DFT results

At the HSE06 (partly with r²SCAN force constants) + T-matrix and Boltzmann transport level, a lithium dopant on a gallium site in gallium(III) nitride (GaN) (charge state -2, free-carrier scattering neglected, defect concentration 1 × 10²⁰ cm⁻³) (remark: the same calculation in r2SCAN missed its lab check on dopants that give free carriers; the defect's scattering is probably a little low) shows a mean phonon-defect scattering rate from the force-constant change alone (1 THz) of 0.054 ns⁻¹, a mean phonon-defect scattering rate from the force-constant change alone (1.5 THz) of 0.28 ns⁻¹, a mean phonon-defect scattering rate from the force-constant change alone (2 THz) of 0.96 ns⁻¹, a mean phonon-defect scattering rate from the force-constant change alone (3 THz) of 9.0 ns⁻¹, a mean phonon-defect scattering rate from the force-constant change alone (4 THz) of 99 ns⁻¹ and a mean phonon-defect scattering rate from the force-constant change alone (6 THz) of 68 ns⁻¹.
At the PBE0-D3(BJ)//ωB97X-D3(BJ) level, the gas-phase dissociative electron attachment e⁻ + GeEt2Cl2 → GeEtCl2⁻ + C2H5 (remark: not checked against measurements) shows a thermochemical threshold energy at 0 K of 0.36 eV.
According to ωB97M-V//ωB97X-D3(BJ), dissociative electron attachment to gas-phase GeH2(py) yielding GeH2⁻ and pyridine (py: pyridine) (remark: not checked against measurements) has a thermochemical threshold energy at 0 K of 0.00 eV.
At the binary-encounter-Bethe (BEB) theory on Hartree-Fock orbitals with an ωB97M-V threshold level, gaseous InHEt (name: ethylhydridoindium) (remark: not checked against measurements) shows an electron-impact ionization rate coefficient (Maxwellian electrons, kT = 2 eV) of 8.1e-16 m³/s, an electron-impact ionization rate coefficient (Maxwellian electrons, kT = 3 eV) of 4.2e-15 m³/s, an electron-impact ionization rate coefficient (Maxwellian electrons, kT = 5 eV) of 2e-14 m³/s and an electron-impact ionization rate coefficient (Maxwellian electrons, kT = 10 eV) of 8.4e-14 m³/s.
At the harmonic transition-state theory on r²SCAN+rVV10//rev-vdW-DF2 level, the reaction Mo((CH3)3CN)2Cl2* + Si* → Mo((CH3)3CN)2Cl* + SiCl* on Mo(110) (remark: the same calculation in rev-vdW-DF2 missed its lab check on barriers) shows a log10 of the forward rate constant in s⁻¹ (200 °C, per site at unit coverages) of 1.0, a log10 of the forward rate constant in s⁻¹ (300 °C, per site at unit coverages) of 3.0, a log10 of the forward rate constant in s⁻¹ (400 °C, per site at unit coverages) of 4.4 and a log10 of the backward rate constant in s⁻¹ (300 °C, per site at unit coverages) of 8.5.
At the DFT-HSE06 level, an arsenic dopant on an aluminum site in α-aluminium oxide (charge state +2) shows a distance from As to O (the 3 nearest O) of 1.80 Å, a stretching force constant between As and O (the 3 nearest O) of 12.4 eV/Å², a distance from As to O (the 4th to 6th nearest O) of 1.88 Å and a stretching force constant between As and O (the 4th to 6th nearest O) of 5.9 eV/Å².
At the ωB97X-D3(BJ) level, gaseous InMe2(OH2) (name: aquadimethylindium) shows a zero-point energy of 2.558 eV.
At the r²SCAN+rVV10 level, one Ne atom in amorphous SiO2 of ordinary density, built by bond switching (at one cell's bottleneck, in a ring of 7 Si and 7 O atoms, centred 2.39 Å from the nearest atom of the undisturbed glass, closest contact Ne to O 2.49 Å) (remark: the glass is a bond-switching model; the top is approximate, as no saddle converged) shows a length of the hop over the barrier of 4.4 Å, a largest net move of an atom of the glass in the hop over the barrier of 0.2 Å, a barrier of that single hop from its shallower side (at coarser settings) of 0.14 eV and a barrier of that single hop from its deeper side (at coarser settings) of 0.15 eV.
At the DFT-r2SCAN level, a Zn atom (with a share of the trapped electrons; neighbours O at 1.95, 2.08 and 2.08 Å; nearest metal Ga at 2.38 Å; 2.48 Å from the defect) at interstitial H (charge -1; as a hydroxyl; nearest metals Zn at 2.4 Å, Zn at 2.5 Å, Ga at 2.5 Å, Zn at 2.8 Å and In at 3.1 Å) in amorphous indium gallium zinc oxide with an atomic ratio of In:Ga:Zn = 1:3:2 (remark: a learned potential made the glass; metals trap two of the electrons, and in HSE06 such forms are almost never as stable as charge +1; includes a lasting rearrangement of the glass) shows a gain of s electrons in the atom's sphere (relative to the same atom without the defect) of 0.07.
According to DFT-r2SCAN, interstitial N in monoclinic HfO2 in P21/c (charge +3, C1 symmetry, local vibrational mode: the highest of 3, mainly a stretch of O-N) (remark: its lab check passed, but had no case like this) has a harmonic wavenumber of 1267 cm-1, a harmonic wavenumber (¹⁵N in place of ¹⁴N at the defect's N) of 1242 cm-1 and a harmonic wavenumber (¹⁸O in place of ¹⁶O at an O 1.26 Å from the defect's N) of 1241 cm-1.
At the ωB97M-V//ωB97X-D3(BJ) level, the gas-phase dissociation SiCl(NMe2)3⁺ → SiCl(NMe2)2 + NMe2⁺ (remark: not checked against measurements; a ground state's spin is unsure; the ion is taken intact, though it has a lower isomer) shows a dissociation energy at 0 K of 5.47 eV.
At the PBEsol + Boltzmann transport with a constant relaxation time level, C15 Ir2Lu (DFT-r2SCAN optimised crystal structure) (remark: the same calculation in r2SCAN missed its lab check on Hall coefficients for a constant mean free path; the mean Hall coefficient's sign depends on the scattering that is assumed) shows an ordinary weak-field Hall coefficient at 295 K (negative if electron-like) of -3.64 ×10⁻¹⁰ m³/C.